With PET-OMat-S (machine-learned potential), we obtain for orthorhombic Al4Cu (space group No. 68) a formation energy from the elements of 0.01 eV per atom.
Calculations on Mo2GaC MAX phase (space group P63/mmc) with DFT (PBE) yield a formation energy from the elements of -0.18 eV per atom.
Calculations on monoclinic NiPd2PtSi4 (space group No. 6) with SevenNet-0 (machine-learned potential) yield a formation energy from the elements of -0.56 eV per atom.
With DFT (PBEsol), we obtain for trigonal magnesium germanium nitride (space group No. 156) (remark: doubtful) a formation energy from the elements of -0.45 eV per atom.